bare Ge(111), with adatoms and rest atoms (2×2), surface Ge atom (bonded to 4 Ge; level with the surface's top heavy atom; one of 3 alike) by PBEsol ΔSCF on r²SCAN+rVV10 geometries (remark: the real surface's full reconstruction is left out; a 3p hole stands in for the 3d one) -> core-level Ge 3d5/2 binding energy (from the vacuum level, calibrated to one measured line) 33.86 eV, core-level Ge 3d5/2 binding-energy shift (relative to the substrate's own line) 0.01 eV